## SiO2 on Si3N4, Si atom (bonded to 4 N at 1.70 to 1.75 Å; 2.8 Å from the defect's centre; 6.2 Å into the amorphous Si3N4 from the other interface) at interstitial Si (charge +2; 6.8 Å into the amorphous Si3N4 from the interface) in a stack
PBEsol ΔSCF on HSE06 geometries results
remark: atoms' shifts narrowly missed their lab check; one small model of the interface; includes a wider rearrangement of the stack; a bond of the stack has broken; the frozen core made Si's shifts 12% too large in test molecules
final-state component of the Si 2p CLS vs. the same atom in the defect-free cell: 0.02 eV

## wurtzite-type ZnO containing Y at 8.33% of cation sites and charge-balancing cation vacancies at 4.17% of cation sites, zero pressure, single Zn<sub>42</sub>Y<sub>4</sub>O<sub>48</sub> SQS realization, lowest switching path found with all atoms free to move independently, 48 f.u.
r²SCAN results
remark: not checked against measurements
polarization switching barrier: 54.8 meV per formula unit

## H-terminated Si<sub>0.5</sub>Ge<sub>0.5</sub>(100)-(2×1) (one H per dimer atom), recoil ejection of SiH from the surface, kick 50° from the outward normal at a random open azimuth to the group SiH as a whole, which has 3 Si-Ge bonds to the surface and whose Si lies 1.47 Å below the highest atom, 1.22 nm² cell at 0 K
PBEsol on r2SCAN geometries results
remark: not checked against measurements
unrelaxed removal energy of neutral SiH (all atoms fixed): 6.53 eV

## the reaction Sc(Me-amd)Cp2(g) + 4 SiH2I2(g) → ScSi(s) + 3 SiI2(g) + 6 C2H2(g) + 2 HCN(g) + 13/2 H2(g) + 2 I(g), Me-amd: N,N'-dimethylacetamidinate
ωB97M(2) with measured sublimation enthalpies and rev-vdW-DF2's formation energy of the solid results
remark: the same calculation in ωB97M-V missed its lab check
enthalpy change of the reaction at 298 K: 24.86 eV

## wurtzite aluminum nitride, O incorporated on the N sublattice complexed with Ti incorporated on the Al sublattice, charge +1, spin 1/2, about Cs symmetry, nucleus: Ti with 3 N at 1.94 to 2.07 Å and 1 O at 2.10 Å, part of the defect and with the most spin
DD-PBE0 on HSE06 geometries results
remark: not checked against measurements
⁴⁷Ti quadrupolar coupling constant: -30.7 MHz

## reaction of adsorbed H<sub>2</sub> with adsorbed Cl to give adsorbed HCl and adsorbed H on the (0001) surface of Ti<sub>5</sub>Si<sub>3</sub> terminated by both Si and Ti
r2SCAN+rVV10//rev-vdW-DF2 results
remark: not checked against measurements; run without spin, with rev-vdW-DF2's change with spin added; the program warned about an electronic state
ΔE<sub>r</sub> (each adsorbed species calculated separately): 1.40 eV

## atomic H adsorbed on Si-terminated TaSi<sub>2</sub>(10-12) precovered with 7.9 Si per nm², surface cell area 1.53 nm²
r2SCAN+rVV10//rev-vdW-DF2 results
remark: the same calculation in rev-vdW-DF2 missed its lab check on clean surfaces
formation energy E<sub>f</sub> with respect to gaseous H<sub>2</sub>: -0.15 eV
adsorption energy penalty vs. the clean surface (positive = weaker binding): 0.31 eV

## SiF<sub>3</sub>-N(SiH<sub>3</sub>)<sub>2</sub> + H<sub>3</sub>PO<sub>4</sub> reaction in water (Si–N bond breaking, silicon nitride cluster model), extra explicit waters: 6, etchant: 1 M, mechanism: associative
B3LYP-D4/C-PCM results
remark: this method missed its lab check; ωB97M-V's Si-N barriers are far below those from measured etch rates
ΔG(lower → upper point) at T = 25 °C using the barrier-determining pair from ωB97M-V: 30.7 kJ mol⁻¹

## non-crystalline Ga-Zn oxide of metal composition Ga:Zn = 2:1, O atom (bonded to 3 Ga; 3.26 Å from the defect) at an O vacancy (charge +2; the missing O was bonded to 2 Ga and 1 Zn; nearest metals Ga at 1.9 Å, Ga at 2.1 Å, Zn at 2.5 Å, Ga at 3.4 Å and Ga at 3.5 Å)
r²SCAN results
remark: such values missed their lab check; a learned potential made the glass
¹⁷O quadrupolar coupling constant C_Q: 5.08 MHz
asymmetry parameter η of the electric field gradient tensor: 0.18

## hydrogen interstitial (H_i) in a-In-Al-Zn-O with In:Al:Zn = 3:1:2, E<sub>F</sub> − E<sub>CBM</sub> = 0, Δμ = 0 with respect to ½H<sub>2</sub>
r²SCAN results
remark: a learned potential made the glass; not checked against measurements; some of its traps are shallow in r2SCAN, and may ionise in a larger cell
std. dev. of formation energy over sites, q = -1: 0.33 eV

## β-Si3N4(10-10) with 4.5 NH2 and 4.5 NH per nm², etch step (*N)3Si(OH) + H2O(g) → (*N)2Si(OH)2 + *NH (H2O breaking the Si-N back bond, with a neighbouring group of the surface as the proton's relay), 1.32 nm² cell
rev-vdW-DF2//r2SCAN+rVV10 results
remark: r2SCAN+rVV10 missed its lab check on barriers
forward barrier from the adsorbed state: 2.59 eV
E(TS) − E(separated reactants): 2.00 eV
E<sub>a</sub> (reverse): 2.23 eV

## corundum (aluminum oxide), Re incorporated on the Al sublattice, spin-polarized, total moment 0 μB at charge state +4 and 1 μB at charge state +3
HISS results
remark: an unsure charge correction
ΔQ (+4/+3): 1.23 amu^½ Å
maximum atomic displacement between charge states +4 and +3: 0.12 Å

## oxygen-assisted abstraction NH<sub>3</sub>* + O* → NH<sub>2</sub>* + OH* on Rh(111) precovered with 11.9 O per nm², surface cell area 1.01 nm²
optB88-vdW//rev-vdW-DF2 results
remark: the same calculation in rev-vdW-DF2 missed its lab check on clean surfaces' barriers
energy barrier measured from the isolated adsorbed reactants: 1.68 eV
transition-state energy relative to the separately adsorbed products: 0.76 eV
change in transition-state energy from the clean surface, with both energies relative to the gas: 1.61 eV

## a-In–Ga–Zn–O with cation ratio In:Ga:Zn = 10:1:1, 13 O atoms (those within 4 Å of the defect) at an O vacancy holding one H (charge +1; as H on metal; the missing O was bonded to 2 Ga and 1 Zn; nearest metals Ga at 1.8 Å, Zn at 1.9 Å, Ga at 2.8 Å, Ga at 3.2 Å and In at 3.5 Å)
r²SCAN results
remark: not checked against measurements; a learned potential made the glass; without the cell's charged background, about 0.2 eV higher per unit of positive charge
mean O 1s ΔBE (initial state, same atoms, defective minus defect-free): -0.03 eV

## wurtzite GaN [P63mc], Li on Ga's site next to S on N's site, charge +1, spin 1, about Cs symmetry, nucleus: N with 3 Ga at 1.94 to 1.98 Å and 1 Li at 2.12 Å, with the most spin, mean of 2 alike
HSE results
atomic p spin population ρ<sub>p</sub> (PAW sphere): 0.512 electrons

## Ti3SiC2 [P63/mmc], interstitial V
r²SCAN results
remark: not checked against measurements
dissolution energy of V, referenced to bulk V: 1.88 eV

## bare β-Ga2O3(010), Si atom (in Cl4Si2; bonded to 2 Cl and Si, and to O of the surface; Si-Cl 2.04 Å, Si-Si 2.36 Å, Si-surface O 1.60 Å) of reacted Si2Cl6 (split into Cl4Si2 (on O) and 2 × Cl (on Ga)), coverage 0.73 per nm²
PBEsol ΔSCF on r2SCAN+rVV10 geometries results
remark: not checked against measurements; the surface is metastable, as it has a lower form; other products may be lower
Si 2p3/2 binding energy minus that of Si bonded to 3 Cl and Si in gaseous Si<sub>2</sub>Cl<sub>6</sub>: -1.67 eV

## zinc blende ZnS [F-43m], H interstitial, spin-polarized, total moment 0 μB at charge state +1 and 1 μB at charge state 0
DD-r2SCAN results
remark: a lower electronic state was found; one charge is never the lowest (negative U); from an extrapolated curve; such values missed their lab check
reorganization energy in charge state 0, from the optimized geometry of charge state +1: 1.57 eV

## adsorbate-free Al(111), surface Al atom (bonded to 6 Al, and to N of the adsorbate; 0.6 Å above the adsorbate-free surface's top heavy atom; one of 2 alike) beside intact adsorbed Ti(NMe2)4, surface concentration Γ = 0.91 nm⁻²
PBEsol ΔSCF on r2SCAN+rVV10 geometries results
remark: its lab check passed, but had no case like this; partly dissociated, with a bond stretched by over 18%
Al 2p3/2 binding energy (referenced to the Fermi level, calibrated to one measured line): 72.93 eV
XPS chemical shift of Al 2p3/2 from the substrate component: 0.29 eV

## a free-standing (-111) film of 6 cation layers cut from monoclinic (P21/c) ZrO2, bare, doped with 1 Nb for Zr and 1 N for O per 44 Å² cell, dopants in the second cation layer
PBEsol on r2SCAN+rVV10 geometries results
remark: not checked against measurements
ΔE<sub>sol</sub> for host + monoclinic NbON → Nb-doped host + monoclinic ZrO<sub>2</sub>: 0.402 eV per Nb
change in the vacuum level difference across the slab relative to the undoped slab (surface closer to the dopants minus surface farther away): 0.12 eV

## a-In–Ga–Zn–O with cation ratio In:Ga:Zn = 2:1:3, O atom (bonded to 1 In and 3 Zn; 2.90 Å from the defect) at two interstitial H from a split H2 (charge 0; as one H on metal and a hydroxyl; the metals nearest to either H are Zn at 1.7 Å, Zn at 1.8 Å, Zn at 2.2 Å, In at 2.6 Å and In at 2.8 Å)
HSE06 on r2SCAN geometries results
remark: such values missed their lab check; a learned potential made the glass
¹⁷O quadrupolar coupling constant C_Q: -1.54 MHz

## InGaZnO<sub>4</sub> (IGZO) [P2/m], Li incorporated on the Zn sublattice complexed with Si incorporated on the Ga sublattice, ordered-cation model, N↑ − N↓ equivalent to 1 μB at q = +1 and 0 μB at q = 0
HISS results
ΔQ (+1/0): 4.25 amu^½ Å
maximum atomic displacement between charge states +1 and 0: 0.34 Å

## Sb<sub>2</sub>Te<sub>3</sub> (antimony(III) telluride) [R-3m], tetradymite structure, uniaxial tensile stress along [0001]
r2SCAN+rVV10 results
gap between the layers (at 0% tensile strain): 2.976 Å
gap between the layers (at 1% tensile strain): 3.052 Å
gap between the layers (at 2.5% tensile strain): 3.172 Å
gap between the layers (at 5% tensile strain): 3.385 Å
gap between the layers (at 7.5% tensile strain): 3.617 Å
gap between the layers (at 8.8% tensile strain): 3.737 Å

## gas-phase protonolysis TS for Si(CH<sub>3</sub>)<sub>2</sub>(NH<sub>2</sub>)<sub>2</sub> + NH<sub>3</sub> → Si(CH<sub>3</sub>)(NH<sub>2</sub>)<sub>3</sub> + CH<sub>4</sub>, via the spin-singlet route
ωB97X-D3(BJ) results
breaking Si–C bond length: 2.43 Å
Mayer bond order of the scissile silicon–carbon bond: 0.53
breaking H–N bond length: 1.16 Å
Mayer bond order of the scissile hydrogen–nitrogen bond: 0.58
forming Si–N bond length: 1.88 Å
Mayer bond order of the developing silicon–nitrogen bond: 0.70